Computed values

When the reaction RhO2* → RhO* + O* on Rh(211) is calculated with RPBE//rev-vdW-DF2 (remark: this method puts whole depositions too far uphill), the reaction energy at infinite separation of the adsorbed species is -0.41 eV. When the reaction CH3(g) + H* → CH4(g) (abstraction by a radical) at a surface P atom on H-passivated InP(001) with a 2×2 reconstruction (one H atom per surface dimer, 1.39 nm² supercell) is calculated with transition-state theory on rev-vdW-DF2//r2SCAN+rVV10 (remark: r2SCAN+rVV10 missed its lab check on barriers), the log10 of the gas-surface reaction rate in s⁻¹ per free site at a reactant gas pressure of 1 Torr and 400 °C is 4.9, the log10 of the gas-surface reaction rate in s⁻¹ per free site at a reactant gas pressure of 1 Torr and 550 °C is 4.9 and the log10 of the gas-surface reaction rate in s⁻¹ per free site at a reactant gas pressure of 1 Torr and 700 °C is 4.8.